Relaxed structures from a DFT study of interstitial O near the interface of Al2O3 on Al0.25Ga0.75N(0001)

They can include metastable forms and reference structures, such as a clean host or a free molecule. Learned potentials proposed many of the starting structures, and made any amorphous part.

A periodic cell (Al71Ga56H4N75O80, charge +1, net moment 1 μB), relaxed in r2SCAN:
286
Lattice="11.4785 0 0 -0.4415 11.47 0 -0.3357 -0.4538 23.5157" pbc="T T T"
N 3.489 0.896 0.012
N 5.578 3.192 0.022
N 8.718 2.407 0.143
N 2.527 4.017 0.105
N 10.943 4.804 0.106
N 7.84 5.505 0.061
N 0.799 10.1 0.062
N 0.345 1.693 0.173
N 4.711 6.299 0.194
N 6.92 8.6 0.181
N 6.539 0.17 0.297
N 1.732 7.09 0.265
N 10.035 7.852 0.323
N 3.945 9.338 0.255
N 9.11 10.928 0.326
Al 5.185 1.471 0.693
Ga 2.168 2.199 0.683
Ga 10.469 3.017 0.735
Ga 7.348 3.73 0.672
Ga 4.32 4.473 0.748
Ga 2.562 10.633 0.747
Ga 1.214 5.265 0.788
Ga 9.566 6.008 0.8
Ga 6.537 6.771 0.771
Al 3.483 7.576 0.829
Ga 0.349 8.356 0.835
Al 5.669 9.846 0.843
Ga 10.949 11.353 0.786
Al 8.282 0.729 0.87
Ga 8.664 9.1 0.894
N 5.191 1.414 2.633
N 2.133 2.201 2.656
N 10.51 2.979 2.695
N 7.401 3.74 2.677
N 4.312 4.501 2.713
N 1.23 5.321 2.747
N 6.519 6.81 2.731
N 3.392 7.562 2.72
N 5.664 9.903 2.735
N 2.55 10.687 2.736
N 10.938 11.388 2.735
N 8.237 0.692 2.754
N 9.608 6.023 2.759
N 0.386 8.311 2.78
N 8.722 9.101 2.815
Al 3.452 0.996 3.24
Al 6.5 0.196 3.322
Ga 0.361 1.712 3.333
Ga 8.732 2.485 3.341
Ga 5.643 3.212 3.296
Ga 2.541 3.998 3.317
Ga 7.829 5.513 3.345
Ga 4.751 6.29 3.338
Ga 3.883 9.356 3.301
Ga 0.777 10.118 3.35
Ga 10.945 4.755 3.366
Al 1.676 7.056 3.364
Ga 10.062 7.812 3.372
Ga 6.951 8.587 3.398
Ga 9.157 10.902 3.384
N 3.428 1.009 5.132
N 6.514 0.185 5.234
N 0.316 1.727 5.306
N 8.784 2.479 5.308
N 5.656 3.24 5.26
N 2.54 4.01 5.278
N 10.925 4.71 5.334
N 7.811 5.557 5.304
N 4.794 6.329 5.302
N 1.66 7.054 5.27
N 10.034 7.847 5.33
N 3.838 9.394 5.276
N 0.824 10.137 5.316
N 9.176 10.846 5.346
N 6.983 8.573 5.358
Al 2.569 10.722 5.579
Ga 8.283 0.686 5.915
Ga 5.187 1.462 5.862
Ga 2.095 2.23 5.903
Al 10.503 2.961 5.94
Ga 7.425 3.746 5.902
Ga 4.321 4.518 5.87
Ga 1.213 5.272 5.937
Ga 9.604 6.03 5.909
Al 6.53 6.812 5.902
Ga 3.424 7.584 5.906
Ga 0.343 8.337 5.931
Al 8.733 9.091 5.923
Ga 5.625 9.875 5.907
Ga -0.083 -0.075 5.954
O 2.663 11.186 7.342
N 5.205 1.486 7.83
N 4.274 4.472 7.821
N 6.537 6.8 7.798
N 8.752 9.093 7.827
N -0.059 -0.061 7.928
N 8.27 0.699 7.882
N 2.032 2.301 7.903
N 10.498 2.89 7.857
N 7.458 3.703 7.861
N 1.232 5.24 7.92
N 9.606 5.987 7.855
N 3.444 7.534 7.868
N 0.296 8.261 7.889
N 5.571 9.86 7.867
N 2.432 10.126 8.17
Ga 5.67 3.264 8.437
Ga 4.781 6.243 8.42
Ga 6.978 8.605 8.447
Ga 6.491 0.183 8.509
Ga 3.464 1.233 8.549
Al 8.749 2.44 8.463
Al 2.557 4.024 8.476
Ga 10.899 4.707 8.506
Ga 7.842 5.515 8.472
Ga 1.664 7.041 8.52
Ga 10.016 7.747 8.516
Ga 9.166 10.886 8.506
Al 0.328 1.687 8.551
Al 3.99 9.166 8.581
Ga 0.573 9.992 8.673
N 8.774 2.45 10.348
N 4.769 6.257 10.343
N 3.362 0.874 10.443
N 5.603 3.253 10.374
N 2.652 3.97 10.39
N 7.806 5.52 10.422
N 6.939 8.684 10.381
N 3.88 9.362 10.432
N 6.45 0.187 10.469
N 0.3 1.666 10.502
N 10.87 4.682 10.48
N 1.684 7.018 10.495
N 10.049 7.736 10.464
N 9.207 10.871 10.454
N 0.801 10.011 10.585
Ga 7.406 3.7 10.927
Ga 1.225 5.185 10.904
Al 4.385 4.543 11
Ga 6.503 6.849 10.977
Ga 3.485 7.546 11.025
Ga 8.746 9.092 11.019
Al 5.616 9.891 11.037
Ga 8.273 0.674 11.074
Ga 5.134 1.499 11.051
Ga 2.068 2.226 11.087
Al 10.452 2.919 11.055
Al 2.544 10.569 11.106
Ga -0.091 -0.183 11.246
Ga 9.53 5.988 11.192
Ga 0.315 8.214 11.2
H 8.294 0.66 12.607
O 1.172 4.982 12.729
O 6.597 7.338 12.737
O 4.72 2.016 12.846
O 7.335 3.34 12.753
O 4.753 4.751 12.754
O 3.874 7.453 12.811
O 9.071 8.946 12.837
O 5.348 9.903 12.765
O 10.402 2.964 12.877
O 2.592 10.787 12.893
O 1.864 2.415 12.993
O 8.999 6.092 13.018
O -0.269 10.731 13.032
O 0.233 7.855 13.08
Al 5.693 3.373 13.637
Al 8.157 7.633 13.576
Al 0.5 3.567 13.689
Al 5.322 8.28 13.727
Al 8.757 2.836 13.764
Al 4 6.003 13.831
Al 0.846 6.355 13.812
Al 4.158 10.733 13.851
Al 3.309 2.162 14.001
Al 10.567 9.173 13.99
Al 1.137 11.152 14.207
O 8.69 1.262 14.625
O -0.363 5.316 14.593
O 2.415 6.147 14.671
O 5.545 0.402 14.824
O 4.145 3.539 14.843
Al 9.337 5.688 14.811
O 6.967 8.55 14.77
O 5.11 6.758 14.938
O 4.232 9.298 14.879
O 3.102 0.671 14.991
O 9.615 7.59 14.992
O 0.444 0.796 15.082
O 6.691 2.904 15.089
O 9.029 3.936 15.065
O 0.751 9.638 15.128
O 9.471 10.182 15.144
Al 10.17 0.437 15.274
Al 7.048 1.077 15.449
O 0.878 3.345 15.412
O 7.531 5.843 15.523
Al 7.995 9.54 15.868
Al 6.518 7.222 16.032
Al 7.498 4.132 16.19
Al -0.108 4.736 16.341
Al 4.517 0.754 16.368
Al 2.36 6.354 16.438
O 7.258 11.008 16.428
Al 0.554 1.927 16.569
Al 4.347 3.864 16.592
Al 4.032 9.031 16.574
O 2.52 8.1 16.747
O 10.306 1.285 16.79
O 9.751 5.684 16.817
Al 0.994 9.11 16.783
O 0.732 6.159 16.858
Al 9.658 7.467 16.918
O 6.15 1.347 17.047
O 7.992 8.154 16.99
O 3.808 2.267 17.127
O 5.928 4.428 17.226
O 5.316 7.949 17.231
O 3.262 5.111 17.3
O 10.809 8.781 17.303
O 3.954 10.665 17.306
O -0.204 3.412 17.558
O 8.485 3.704 17.674
Al 7.156 0.299 17.95
O 1.514 1.329 18.004
Al 9.605 2.387 17.961
O 1.57 9.811 18.367
Al 9.077 5.249 18.561
O 8.482 1.114 18.663
Al 3.259 2.236 18.811
O 9.727 7.114 18.863
Al 5.067 7.585 18.952
Al 10.276 9.214 18.976
Al 1.519 -0.082 19.106
Al 5.886 4.551 19.052
O 5.897 10.71 19.1
O 2.101 3.594 19.221
Al 2.923 5.223 19.246
O 8.678 10.022 19.204
Al 4.083 10.574 19.224
O -0.634 10.926 19.183
Al 0.274 3.363 19.343
O 4.645 5.923 19.307
O 3.741 8.734 19.269
O 1.681 6.565 19.35
O 3.398 0.53 19.476
O 10.554 2.063 19.487
O 4.781 3.195 19.52
O 10.639 4.843 19.504
Al 1.944 8.368 19.526
Al 9.844 0.393 19.566
O 7.523 5.133 19.57
Al -0.183 6.577 19.696
Al 7.106 9.605 19.722
O 6.498 8.011 19.807
O 0.117 8.433 19.954
O 1.578 -0.341 21.021
O 6.703 1.988 21.209
O 0.536 3.524 21.222
O 3.035 5.05 21.17
O 3.98 10.535 21.196
O 9.288 0.528 21.291
O 2.043 8.588 21.349
O 3.398 2.209 21.426
Al 5.219 2.855 21.404
O 5.788 4.68 21.411
Al 3.178 0.383 21.54
O 8.922 3.769 21.466
Al 7.583 5.051 21.503
O 10.816 6.294 21.459
O 7.227 9.679 21.494
O 8.015 6.845 21.602
O 4.818 7.564 21.595
O 10.016 9.201 21.62
Al 0.467 9.52 21.622
Al 2.232 3.563 21.737
Al 10.581 4.469 21.7
Al 6.621 7.994 21.749
Al 8.323 2.039 21.757
Al 4.464 5.817 21.84
Al 3.666 8.926 21.901
Al 9.623 7.463 22.01
Al 8.739 10.397 22.022
H -0.009 1.216 22.667
H 6.242 -0.31 22.787
H 1.361 6.658 22.759

A periodic cell (Al71Ga56H4N75O80, charge +1, net moment 1 μB), relaxed in r2SCAN:
286
Lattice="11.4785 0 0 -0.4415 11.47 0 -0.3357 -0.4538 23.5157" pbc="T T T"
N 3.489 0.896 0.012
N 5.578 3.191 0.022
N 8.718 2.405 0.144
N 2.527 4.016 0.106
N 10.943 4.803 0.109
N 7.841 5.504 0.062
N 0.799 10.099 0.063
N 0.345 1.692 0.174
N 4.711 6.298 0.195
N 6.921 8.598 0.182
N 6.539 0.169 0.297
N 1.731 7.089 0.266
N 10.036 7.851 0.325
N 3.946 9.336 0.256
N 9.11 10.927 0.327
Al 5.185 1.47 0.694
Ga 2.168 2.198 0.684
Ga 10.469 3.016 0.737
Ga 7.349 3.729 0.673
Ga 4.32 4.472 0.749
Ga 2.563 10.633 0.747
Ga 1.214 5.264 0.79
Ga 9.567 6.007 0.802
Ga 6.537 6.77 0.772
Al 3.483 7.575 0.829
Ga 0.35 8.355 0.837
Al 5.669 9.845 0.844
Ga 10.95 11.352 0.788
Al 8.281 0.728 0.871
Ga 8.664 9.099 0.896
N 5.19 1.413 2.633
N 2.132 2.2 2.656
N 10.51 2.978 2.697
N 7.401 3.738 2.677
N 4.312 4.5 2.714
N 1.23 5.32 2.749
N 6.519 6.809 2.733
N 3.391 7.56 2.721
N 5.664 9.902 2.735
N 2.551 10.686 2.733
N 10.938 11.387 2.736
N 8.237 0.691 2.755
N 9.608 6.022 2.761
N 0.386 8.31 2.783
N 8.721 9.1 2.817
Al 3.452 0.995 3.244
Al 6.499 0.195 3.323
Ga 0.362 1.711 3.334
Ga 8.731 2.484 3.342
Ga 5.643 3.211 3.296
Ga 2.541 3.996 3.318
Ga 7.829 5.511 3.347
Ga 4.751 6.288 3.34
Ga 3.882 9.355 3.3
Ga 0.78 10.118 3.349
Ga 10.945 4.754 3.368
Al 1.676 7.055 3.366
Ga 10.062 7.811 3.374
Ga 6.95 8.586 3.399
Ga 9.157 10.901 3.384
N 3.427 1.009 5.133
N 6.513 0.182 5.235
N 0.315 1.725 5.307
N 8.783 2.478 5.309
N 5.656 3.239 5.26
N 2.539 4.01 5.279
N 10.925 4.707 5.336
N 7.811 5.555 5.305
N 4.793 6.326 5.303
N 1.659 7.053 5.274
N 10.033 7.845 5.332
N 3.84 9.387 5.271
N 0.821 10.136 5.316
N 9.175 10.844 5.349
N 6.982 8.571 5.36
Al 2.572 10.72 5.595
Ga -0.084 -0.077 5.948
Ga 8.28 0.684 5.914
Ga 5.186 1.462 5.865
Ga 2.095 2.231 5.908
Al 10.502 2.958 5.941
Ga 7.423 3.744 5.904
Ga 4.321 4.516 5.872
Ga 1.213 5.269 5.94
Ga 9.604 6.026 5.909
Al 6.529 6.81 5.903
Ga 3.425 7.581 5.91
Ga 0.343 8.337 5.93
Al 8.731 9.089 5.924
Ga 5.622 9.873 5.905
N 2.657 11.127 7.434
N 5.204 1.484 7.83
N 4.275 4.467 7.822
N 6.536 6.798 7.799
N 8.746 9.091 7.829
N -0.047 -0.069 7.929
N 8.268 0.694 7.883
N 2.027 2.306 7.904
N 10.495 2.884 7.858
N 7.455 3.699 7.863
N 1.232 5.237 7.922
N 9.604 5.979 7.856
N 3.45 7.521 7.873
N 0.287 8.255 7.891
N 5.548 9.859 7.869
O 2.412 9.985 8.142
Ga 5.664 3.256 8.44
Ga 4.782 6.235 8.423
Ga 6.969 8.603 8.447
Ga 6.484 0.183 8.51
Al 8.747 2.437 8.464
Al 2.56 4.017 8.478
Ga 10.9 4.701 8.507
Ga 7.839 5.51 8.474
Ga 1.665 7.035 8.52
Ga 10.005 7.735 8.516
Ga 9.16 10.885 8.505
Ga 3.443 1.183 8.55
Al 0.333 1.688 8.552
Al 3.977 9.149 8.588
Ga 0.519 9.961 8.691
N 8.774 2.448 10.35
N 4.771 6.255 10.346
N 5.604 3.252 10.377
N 2.653 3.971 10.392
N 7.807 5.519 10.424
N 6.938 8.684 10.381
N 3.88 9.362 10.427
N 6.451 0.185 10.47
N 3.362 0.876 10.461
N 0.301 1.666 10.503
N 10.871 4.681 10.481
N 1.686 7.018 10.496
N 10.049 7.735 10.464
N 9.211 10.869 10.452
N 0.807 10.014 10.573
Ga 7.406 3.698 10.928
Ga 1.227 5.184 10.904
Al 4.386 4.541 11.003
Ga 6.504 6.847 10.979
Ga 3.488 7.546 11.027
Ga 8.745 9.091 11.02
Al 5.613 9.89 11.037
Ga 8.273 0.672 11.075
Ga 5.131 1.499 11.052
Ga 2.073 2.226 11.09
Al 10.452 2.917 11.056
Al 2.55 10.571 11.107
Ga -0.089 -0.178 11.247
Ga 9.53 5.985 11.194
Ga 0.318 8.21 11.202
H 8.301 0.653 12.607
O 1.172 4.983 12.73
O 6.598 7.34 12.738
O 7.338 3.34 12.755
O 4.756 4.75 12.756
O 3.874 7.452 12.813
O 9.072 8.946 12.837
O 5.345 9.903 12.766
O 4.724 2.015 12.852
O 10.404 2.963 12.878
O 2.589 10.777 12.895
O 1.866 2.416 12.996
O 9 6.092 13.019
O -0.265 10.727 13.027
O 0.235 7.854 13.079
Al 5.695 3.373 13.639
Al 8.157 7.633 13.577
Al 0.502 3.567 13.689
Al 5.322 8.281 13.728
Al 8.759 2.836 13.765
Al 4.002 6.002 13.833
Al 0.848 6.355 13.813
Al 4.156 10.734 13.855
Al 3.311 2.163 14.002
Al 10.568 9.172 13.992
Al 1.139 11.148 14.206
O 8.692 1.262 14.626
O -0.361 5.317 14.595
O 2.416 6.147 14.672
O 5.549 0.4 14.827
O 4.146 3.54 14.845
Al 9.338 5.688 14.812
O 6.968 8.551 14.771
O 5.111 6.759 14.94
O 4.233 9.298 14.881
O 3.107 0.667 14.988
O 9.616 7.591 14.992
O 0.446 0.793 15.082
O 6.693 2.904 15.091
O 9.031 3.937 15.066
O 0.75 9.635 15.128
O 9.472 10.182 15.143
Al 10.171 0.436 15.275
O 0.878 3.344 15.414
Al 7.051 1.077 15.451
O 7.532 5.844 15.524
Al 7.996 9.54 15.869
Al 6.519 7.222 16.033
Al 7.499 4.132 16.191
Al -0.108 4.736 16.342
Al 4.521 0.753 16.369
Al 2.361 6.353 16.439
O 7.263 11.009 16.43
Al 0.556 1.926 16.569
Al 4.349 3.864 16.594
Al 4.033 9.03 16.576
O 2.52 8.099 16.748
O 10.308 1.284 16.79
O 9.752 5.684 16.817
Al 0.994 9.109 16.784
O 0.733 6.158 16.859
Al 9.659 7.467 16.919
O 6.152 1.347 17.049
O 7.993 8.154 16.99
O 3.81 2.266 17.127
O 5.93 4.428 17.228
O 5.317 7.949 17.232
O 3.264 5.11 17.302
O 10.809 8.781 17.304
O 3.956 10.664 17.308
O -0.202 3.411 17.559
O 8.487 3.704 17.675
Al 7.158 0.299 17.952
O 1.516 1.327 18.004
Al 9.607 2.387 17.962
O 1.571 9.81 18.367
Al 9.078 5.249 18.563
O 8.484 1.114 18.665
Al 3.259 2.234 18.811
O 9.728 7.114 18.863
Al 5.068 7.585 18.953
Al 10.277 9.213 18.977
Al 1.52 -0.083 19.107
Al 5.888 4.551 19.054
O 5.899 10.71 19.101
O 2.102 3.593 19.221
Al 2.924 5.222 19.247
O 8.679 10.022 19.206
Al 4.085 10.574 19.226
O -0.633 10.925 19.183
Al 0.275 3.363 19.344
O 4.646 5.923 19.308
O 3.742 8.734 19.269
O 1.682 6.564 19.351
O 3.399 0.529 19.477
O 10.557 2.062 19.488
O 4.782 3.194 19.521
O 10.64 4.843 19.504
Al 1.945 8.367 19.527
Al 9.846 0.393 19.568
O 7.525 5.132 19.571
Al -0.182 6.577 19.697
Al 7.107 9.604 19.723
O 6.5 8.009 19.808
O 0.117 8.433 19.955
O 1.579 -0.342 21.022
O 6.704 1.988 21.21
O 0.537 3.525 21.223
O 3.035 5.049 21.171
O 3.982 10.534 21.196
O 9.289 0.528 21.293
O 2.044 8.587 21.349
O 3.399 2.209 21.426
Al 5.22 2.854 21.406
O 5.788 4.679 21.411
Al 3.179 0.382 21.54
O 8.923 3.768 21.467
Al 7.584 5.051 21.505
O 10.817 6.293 21.461
O 7.228 9.678 21.495
O 8.016 6.844 21.603
O 4.819 7.563 21.596
O 10.017 9.2 21.621
Al 0.468 9.519 21.623
Al 2.233 3.563 21.739
Al 10.582 4.468 21.703
Al 8.323 2.038 21.759
Al 4.465 5.816 21.84
Al 6.622 7.993 21.751
Al 3.666 8.925 21.901
Al 9.624 7.462 22.011
Al 8.74 10.396 22.024
H -0.01 1.215 22.668
H 6.242 -0.309 22.787
H 1.359 6.656 22.761

A periodic cell (Al71Ga56H4N75O80, charge +1, net moment 1 μB), relaxed in r2SCAN:
286
Lattice="11.4785 0 0 -0.4415 11.47 0 -0.3357 -0.4538 23.5157" pbc="T T T"
N 3.479 0.881 0.017
N 5.568 3.174 0.031
N 0.793 10.08 0.05
N 8.704 2.393 0.135
N 2.518 3.994 0.124
N 10.935 4.796 0.096
N 7.832 5.491 0.063
N 0.343 1.677 0.191
N 4.702 6.287 0.196
N 6.909 8.588 0.181
N 3.938 9.322 0.249
N 6.523 0.157 0.305
N 1.726 7.077 0.271
N 10.031 7.84 0.324
N 9.098 10.914 0.317
Al 5.168 1.454 0.709
Ga 2.17 2.173 0.709
Ga 10.452 3.01 0.713
Ga 7.336 3.716 0.673
Ga 4.317 4.462 0.75
Ga 2.554 10.612 0.741
Ga 1.202 5.254 0.783
Ga 9.559 5.997 0.798
Ga 6.529 6.759 0.771
Al 3.477 7.568 0.837
Ga 0.344 8.345 0.843
Ga 10.941 11.321 0.774
Al 8.269 0.714 0.862
Ga 8.654 9.085 0.888
Al 5.654 9.83 0.851
N 8.225 0.676 2.746
N 5.165 1.388 2.659
N 2.131 2.161 2.712
N 10.479 2.978 2.669
N 7.377 3.724 2.679
N 4.308 4.489 2.715
N 1.22 5.305 2.744
N 6.511 6.793 2.731
N 3.384 7.552 2.73
N 5.645 9.886 2.741
N 2.538 10.654 2.708
N 10.926 11.342 2.717
N 9.6 6.008 2.758
N 0.382 8.3 2.79
N 8.709 9.078 2.807
Al 6.491 0.175 3.327
Al 3.447 0.909 3.289
Ga 0.295 1.677 3.26
Ga 8.707 2.471 3.332
Ga 5.624 3.189 3.307
Ga 2.54 3.998 3.294
Ga 7.82 5.497 3.346
Ga 4.744 6.282 3.341
Ga 3.858 9.355 3.339
Ga 10.934 4.741 3.364
Al 1.669 7.041 3.368
Ga 10.056 7.799 3.37
Ga 6.937 8.572 3.393
Ga 0.796 10.107 3.381
Ga 9.141 10.877 3.37
N 6.506 0.171 5.232
N 3.405 0.884 5.229
N 0.22 1.69 5.216
N 8.752 2.469 5.296
N 5.629 3.209 5.276
N 2.539 3.977 5.278
N 10.923 4.692 5.336
N 7.806 5.539 5.306
N 4.788 6.311 5.304
N 1.658 7.023 5.275
N 10.029 7.83 5.328
N 6.976 8.556 5.347
N 3.827 9.385 5.3
N 0.818 10.125 5.339
N 9.147 10.821 5.328
Ga 2.029 2.166 5.567
Ga 11.357 -0.109 5.932
Ga 8.273 0.671 5.909
Ga 5.179 1.428 5.898
Al 10.464 2.952 5.92
Ga 7.401 3.733 5.907
Ga 4.322 4.508 5.883
Ga 1.213 5.244 5.949
Ga 9.601 6.018 5.913
Al 6.529 6.802 5.897
Ga 3.423 7.575 5.908
Ga 0.339 8.319 5.928
Al 8.721 9.069 5.916
Ga 5.626 9.86 5.908
Al 2.541 10.629 5.922
O 1.497 2.076 7.483
N 10.417 2.909 7.843
N 4.347 4.561 7.829
N 6.565 6.819 7.788
N 8.748 9.069 7.816
N 2.575 10.613 7.835
N -0.114 -0.114 7.902
N 8.304 0.694 7.878
N 5.25 1.435 7.854
N 7.429 3.711 7.865
N 1.268 5.219 7.936
N 9.635 6.003 7.86
N 3.436 7.621 7.868
N 0.352 8.32 7.882
N 5.588 9.869 7.865
N 2.596 2.366 8.237
Ga 4.811 6.35 8.421
Ga 6.97 8.612 8.445
Ga 6.556 0.167 8.513
Al 8.697 2.452 8.465
Ga 5.647 3.246 8.455
Ga 10.91 4.707 8.512
Ga 7.855 5.526 8.469
Ga 1.677 7.074 8.514
Ga 10.063 7.784 8.508
Al 3.866 9.358 8.478
Ga 0.804 10.096 8.546
Ga 9.161 10.831 8.501
Ga 3.617 0.781 8.633
Al 0.068 1.603 8.556
Al 2.704 4.205 8.59
N 8.785 2.463 10.35
N 4.79 6.292 10.341
N 5.615 3.273 10.392
N 7.824 5.537 10.419
N 6.951 8.702 10.379
N 3.865 9.412 10.375
N 9.225 10.879 10.448
N 6.482 0.202 10.478
N 0.319 1.691 10.452
N 2.688 4.039 10.463
N 10.888 4.697 10.483
N 1.701 7.041 10.486
N 10.072 7.76 10.456
N 0.864 10.049 10.508
N 3.417 0.866 10.561
Ga 7.421 3.72 10.935
Ga 1.229 5.227 10.93
Al 4.43 4.585 11.033
Ga 6.525 6.872 10.975
Ga 3.507 7.597 10.993
Ga 8.757 9.103 11.017
Al 5.608 9.904 11.007
Ga 8.299 0.68 11.082
Ga 5.171 1.52 11.091
Ga 2.113 2.241 11.059
Al 10.464 2.939 11.055
Ga -0.052 -0.198 11.198
Ga 9.547 6.013 11.187
Ga 0.343 8.26 11.161
Al 2.564 10.575 11.159
H 8.344 0.683 12.614
O 1.167 5.003 12.744
O 6.614 7.348 12.736
O 5.341 9.904 12.742
O 7.349 3.356 12.762
O 4.79 4.787 12.775
O 3.882 7.473 12.792
O 9.081 8.957 12.832
O 4.746 2.047 12.877
O 10.418 2.969 12.873
O 2.591 10.754 12.943
O 1.875 2.432 12.974
O 9.013 6.103 13.012
O -0.238 10.731 12.993
O 0.242 7.877 13.056
Al 8.171 7.644 13.576
Al 5.706 3.403 13.656
Al 0.515 3.573 13.684
Al 5.336 8.287 13.716
Al 8.771 2.842 13.762
Al 3.998 6.032 13.83
Al 0.84 6.382 13.814
Al 4.175 10.724 13.855
Al 3.314 2.188 14.003
Al 10.581 9.19 13.97
Al 1.146 11.159 14.205
O 8.689 1.274 14.63
O -0.36 5.337 14.603
O 2.413 6.177 14.671
O 5.546 0.402 14.826
O 4.14 3.57 14.848
Al 9.339 5.694 14.808
O 6.976 8.561 14.766
O 5.116 6.775 14.932
O 4.255 9.297 14.883
O 3.094 0.706 15.001
O 9.614 7.595 14.991
O 0.438 0.805 15.063
O 6.689 2.914 15.103
O 9.035 3.943 15.064
O 0.744 9.649 15.127
O 9.477 10.191 15.127
Al 10.167 0.444 15.272
O 0.881 3.352 15.409
Al 7.046 1.084 15.452
O 7.531 5.848 15.523
Al 8.005 9.547 15.862
Al 6.521 7.232 16.027
Al 7.502 4.139 16.195
Al -0.11 4.743 16.342
Al 4.512 0.761 16.366
Al 2.356 6.361 16.44
O 7.268 11.015 16.425
Al 0.558 1.93 16.561
Al 4.348 3.877 16.596
Al 4.035 9.032 16.574
O 2.517 8.109 16.745
O 10.312 1.284 16.79
O 9.748 5.687 16.822
Al 0.99 9.118 16.782
O 0.731 6.161 16.87
Al 9.657 7.47 16.917
O 6.147 1.345 17.049
O 7.993 8.164 16.988
O 3.812 2.278 17.128
O 5.929 4.435 17.234
O 5.316 7.947 17.233
O 3.262 5.122 17.304
O 10.806 8.783 17.304
O 3.949 10.668 17.303
O -0.203 3.413 17.555
O 8.487 3.705 17.676
Al 7.156 0.297 17.949
O 1.515 1.325 17.997
Al 9.608 2.387 17.959
O 1.568 9.812 18.367
Al 9.074 5.25 18.565
O 8.482 1.115 18.661
Al 3.256 2.234 18.807
O 9.725 7.114 18.866
Al 5.063 7.579 18.952
Al 10.27 9.211 18.978
Al 1.516 -0.083 19.105
Al 5.883 4.548 19.058
O 5.894 10.705 19.095
O 2.098 3.591 19.214
O 8.673 10.021 19.206
Al 4.079 10.573 19.221
O -0.637 10.924 19.181
Al 0.275 3.36 19.34
Al 2.917 5.22 19.25
O 4.64 5.918 19.318
O 3.74 8.732 19.265
O 1.68 6.562 19.355
O 3.394 0.529 19.477
O 10.556 2.06 19.485
O 4.776 3.192 19.524
O 10.636 4.839 19.509
Al 1.943 8.366 19.523
Al 9.842 0.391 19.564
O 7.52 5.128 19.575
Al -0.183 6.576 19.696
Al 7.1 9.598 19.718
O 6.497 8.001 19.805
O 0.116 8.432 19.952
O 1.573 -0.347 21.021
O 6.692 1.977 21.206
O 0.535 3.517 21.222
O 3.026 5.037 21.178
O 3.976 10.529 21.195
O 9.282 0.523 21.288
O 2.042 8.582 21.343
O 3.392 2.201 21.432
Al 5.21 2.845 21.403
O 5.781 4.669 21.416
Al 3.173 0.375 21.543
O 8.915 3.759 21.463
Al 7.577 5.042 21.507
O 10.814 6.291 21.459
O 7.216 9.672 21.491
O 8.009 6.836 21.606
O 4.814 7.554 21.592
O 10.006 9.192 21.612
Al 0.464 9.509 21.615
Al 10.576 4.464 21.688
Al 6.615 7.986 21.748
Al 8.312 2.029 21.751
Al 2.225 3.55 21.751
Al 4.457 5.809 21.84
Al 3.663 8.917 21.898
Al 9.618 7.455 22.01
Al 8.729 10.388 22.013
H 0.011 1.203 22.684
H 6.216 -0.32 22.794
H 1.356 6.651 22.765
